With r²SCAN, we obtain for tetragonal Ba2YCu3O6 [P4/mmm] (at 300 K) a cubic forces at classical thermal displacements percent of harmonic of 20, a four phonon percent of heat carrying phonons scattering of 10 and a tunnelling percent of conductivity of 7.

With r²SCAN, we obtain for CuF6Pt [P-1, #2] (at 300 K) a cubic forces at classical thermal displacements percent of harmonic of 18, a four phonon percent of heat carrying phonons scattering of 9 and a tunnelling percent of conductivity of 13.